Q: What does LAK on r2SCAN geometries give for an O atom (bonded to 1 In and 3 Zn at 1.92 to 2.24 Å) in InGaZnO4 in the amorphous phase (quenched sample no. 1, free of defects) (remark: such values missed their lab check; a learned potential made the glass)?
A: The quadrupole coupling C_Q of ¹⁷O is -1.70 MHz.

Task: estimate the DFT (r2SCAN) result for an O atom (bonded to 2 In and 1 Zn at 1.92 to 2.13 Å) in amorphous In-Ga-Zn oxide (In:Ga:Zn = 2:1:1) (defect-free, quenched sample 2) (remark: such values missed their lab check; a learned potential made the glass).
Answer: quadrupole coupling C_Q of ¹⁷O 6.21 MHz and field-gradient asymmetry η 0.50

Task: estimate the LAK on r2SCAN geometries result for an O atom (bonded to 2 In and 1 Ga; 3.55 Å from the defect) at an O vacancy (charge +2; the missing O was bonded to 1 In, 1 Ga and 2 Zn; nearest metals Zn at 2.4 Å, In at 2.4 Å, Zn at 2.6 Å, Ga at 2.8 Å and Ga at 3.6 Å) in a-InGaZnO (In:Ga:Zn = 1:1:2) (remark: such values missed their lab check; a learned potential made the glass; includes a lasting rearrangement of the glass).
Answer: quadrupole coupling C_Q of ¹⁷O 4.65 MHz

Task: estimate the LAK on r2SCAN geometries result for an O atom (bonded to 3 Ga; 2.70 Å from the defect) at interstitial H (charge -1; as a hydroxyl; nearest metals Ga at 2.4 Å, Ga at 2.7 Å, Ga at 2.8 Å, Ga at 2.9 Å and Ga at 3.1 Å) in Ga2O3 in the amorphous phase (remark: such values missed their lab check; a learned potential made the glass; metals trap two of the electrons, and in HSE06 such forms are almost never as stable as charge +1).
Answer: quadrupole coupling C_Q of ¹⁷O 5.52 MHz

Task: estimate the HSE06 on r2SCAN geometries result for an O atom (bonded to 4 In at 2.14 to 2.40 Å) in a-InGaZnO (In:Ga:Zn = 10:1:1) (quenched sample no. 2, free of defects) (remark: such values missed their lab check; a learned potential made the glass).
Answer: quadrupole coupling C_Q of ¹⁷O 3.99 MHz

Q: What does LAK on r2SCAN geometries give for an O atom (bonded to 1 Ga and 3 Zn; 3.08 Å from the defect) at an O vacancy holding one H (charge +1; as H on metal; the missing O was bonded to 1 Ga and 2 Zn; nearest metals Ga at 1.7 Å, Zn at 1.9 Å, Zn at 2.9 Å, Ga at 3.4 Å and Zn at 3.4 Å) in a-InGaZnO (In:Ga:Zn = 1:1:4) (remark: such values missed their lab check; a learned potential made the glass)?
A: The quadrupole coupling C_Q of ¹⁷O is -2.85 MHz.

Task: estimate the DFT (r2SCAN) result for an O atom (bonded to 3 Ga; 3.06 Å from the defect) at an O vacancy (charge 0; the missing O was bonded to 3 Ga; nearest metals Ga at 1.4 Å, Ga at 1.6 Å, Ga at 2.3 Å, Zn at 3.2 Å and Ga at 3.3 Å) in amorphous ternary oxide containing gallium and zinc in a mole ratio of 2 to 1 (remark: such values missed their lab check; a learned potential made the glass).
Answer: quadrupole coupling C_Q of ¹⁷O 6.44 MHz and field-gradient asymmetry η 0.16

Task: estimate the DFT (r2SCAN) result for an O atom (bonded to 2 In and 1 Ga at 1.80 to 2.15 Å) in amorphous ternary oxide containing indium and gallium in a mole ratio of 3 to 1 (quenched sample no. 3, free of defects) (remark: such values missed their lab check; a learned potential made the glass).
Answer: quadrupole coupling C_Q of ¹⁷O 5.53 MHz and field-gradient asymmetry η 0.04

Task: estimate the DFT (r2SCAN) result for an O atom (bonded to 3 In and 1 Ga; 3.53 Å from the defect) at an O vacancy holding one H (charge +1; as H on metal; the missing O was bonded to 1 In and 2 Ga; nearest metals Ga at 1.7 Å, In at 2.2 Å, Ga at 2.8 Å, In at 3.4 Å and Ga at 3.6 Å) in amorphous In-Ga oxide (In:Ga = 1:1) (remark: such values missed their lab check; a learned potential made the glass; includes a lasting rearrangement of the glass).
Answer: quadrupole coupling C_Q of ¹⁷O -2.31 MHz and field-gradient asymmetry η 0.09

Q: What does HSE06 on r2SCAN geometries give for an O atom (bonded to 2 In and 2 Zn at 1.90 to 2.24 Å) in amorphous In-Ga-Zn oxide (In:Ga:Zn = 3:1:2) (defect-free, quenched sample 2) (remark: such values missed their lab check; a learned potential made the glass)?
A: The quadrupole coupling C_Q of ¹⁷O is -1.89 MHz.

Task: estimate the DFT (r2SCAN) result for an O atom (bonded to 1 Ga and 3 Zn; 3.58 Å from the defect) at an O vacancy holding two H (charge +2; as one H on metal and a hydroxyl; the missing O was bonded to 1 In, 1 Ga and 2 Zn; nearest metals Ga at 1.9 Å, Zn at 2.0 Å, Zn at 2.2 Å, In at 3.1 Å and Ga at 3.5 Å) in a-InGaZnO (In:Ga:Zn = 1:3:6) (remark: such values missed their lab check; a learned potential made the glass; the sign means little, as η is near 1).
Answer: quadrupole coupling C_Q of ¹⁷O 3.35 MHz and field-gradient asymmetry η 0.90

Q: What does HSE06 on r2SCAN geometries give for an O atom (bonded to 4 In; 3.01 Å from the defect) at an O vacancy (charge 0; the missing O was bonded to 2 In and 1 Zn; nearest metals In at 1.6 Å, In at 2.3 Å, Ga at 2.8 Å, Zn at 2.9 Å and Ga at 3.4 Å) in a-InGaZnO (In:Ga:Zn = 3:2:1) (remark: such values missed their lab check; a learned potential made the glass)?
A: The quadrupole coupling C_Q of ¹⁷O is 4.13 MHz.

Task: estimate the LAK on r2SCAN geometries result for an O atom (bonded to 4 In; 3.83 Å from the defect) at interstitial H (charge -1; as a hydroxyl; nearest metals Zn at 2.3 Å, Zn at 2.6 Å, Zn at 2.6 Å, In at 2.7 Å and Ga at 3.0 Å) in amorphous In-Ga-Zn oxide (In:Ga:Zn = 5:1:3) (remark: such values missed their lab check; a learned potential made the glass; it may ionize in a larger cell; metals trap two of the electrons, and in HSE06 such forms are almost never as stable as charge +1).
Answer: quadrupole coupling C_Q of ¹⁷O 1.93 MHz

Task: estimate the LAK on r2SCAN geometries result for an O atom (bonded to 1 Ga and 3 Zn at 1.93 to 2.09 Å) in a-InGaZnO (In:Ga:Zn = 4:2:3) (quenched sample no. 1, free of defects) (remark: such values missed their lab check; a learned potential made the glass).
Answer: quadrupole coupling C_Q of ¹⁷O 4.15 MHz

Task: estimate the DFT (r2SCAN) result for an O atom (bonded to 2 In, 1 Ga and 1 Zn; 3.59 Å from the defect) at interstitial H (charge -1; as a hydroxyl; nearest metals Ga at 2.3 Å, Ga at 2.4 Å, Ga at 2.5 Å, In at 2.5 Å and In at 2.8 Å) in a-InGaZnO (In:Ga:Zn = 2:3:1) (remark: such values missed their lab check; a learned potential made the glass; it may ionize in a larger cell; metals trap two of the electrons, and in HSE06 such forms are almost never as stable as charge +1).
Answer: quadrupole coupling C_Q of ¹⁷O 3.03 MHz and field-gradient asymmetry η 0.30

Task: estimate the DFT (r2SCAN) result for an O atom (bonded to 3 In and 1 Zn; 3.90 Å from the defect) at an O vacancy holding two H (charge 0; as two H on metals; the missing O was bonded to 4 In and 1 Zn; nearest metals Zn at 1.7 Å, In at 2.4 Å, In at 2.6 Å, In at 2.7 Å and In at 2.7 Å) in amorphous ternary oxide containing indium and zinc in a mole ratio of 5 to 1 (remark: such values missed their lab check; a learned potential made the glass).
Answer: quadrupole coupling C_Q of ¹⁷O -3.26 MHz and field-gradient asymmetry η 0.61

Q: What does HSE06 on r2SCAN geometries give for an O atom (bonded to 1 In and 2 Ga; 1.85 Å from the defect) at interstitial H (charge -1; as a hydroxyl; nearest metals Zn at 2.3 Å, Ga at 2.4 Å, Ga at 2.4 Å, In at 2.8 Å and In at 3.2 Å) in a-InGaZnO (In:Ga:Zn = 1:3:2) (remark: such values missed their lab check; a learned potential made the glass; metals trap two of the electrons, and in HSE06 such forms are almost never as stable as charge +1; includes a lasting rearrangement of the glass)?
A: The quadrupole coupling C_Q of ¹⁷O is 4.50 MHz.

Q: What does HSE06 on r2SCAN geometries give for an O atom (neighbours Zn at 1.93 Å (which has 5 O), Zn at 1.94 Å (3 O), Zn at 2.03 Å (5 O), In at 2.17 Å (6 O); 3.0 Å from the defect) at an O vacancy holding one H (charge -1; as H on metal; the missing O was bonded to 4 Zn; nearest metals Zn at 1.8 Å, Zn at 1.9 Å, Zn at 2.4 Å, Zn at 2.6 Å and Zn at 3.2 Å) in amorphous In-Zn oxide (In:Zn = 1:5) (remark: such values missed their lab check; a learned potential made the glass; it may ionize in a larger cell; metals trap two of the electrons, and in HSE06 such forms are almost never as stable as charge +1)?
A: The quadrupole coupling C_Q of ¹⁷O is -1.77 MHz and the field-gradient asymmetry η is 0.82.

Q: What does r2SCAN with semicore states give for an O atom (bonded to 2 In and 2 Zn at 1.96 to 2.46 Å) in amorphous In-Zn oxide (In:Zn = 1:2) (defect-free, quenched sample 2) (remark: such values missed their lab check; a learned potential made the glass)?
A: The quadrupole coupling C_Q of ¹⁷O is 3.44 MHz.

Q: What does LAK on r2SCAN geometries give for an O atom (bonded to 3 In; to 4 In without the defect; 3.26 Å from the defect) at an O vacancy (charge 0; the missing O was bonded to 3 In; nearest metals In at 1.3 Å, In at 2.2 Å, In at 3.0 Å, Zn at 3.3 Å and In at 3.3 Å) in a-InGaZnO (In:Ga:Zn = 5:1:6) (remark: such values missed their lab check; a learned potential made the glass; includes a lasting rearrangement of the glass)?
A: The quadrupole coupling C_Q of ¹⁷O is 5.13 MHz.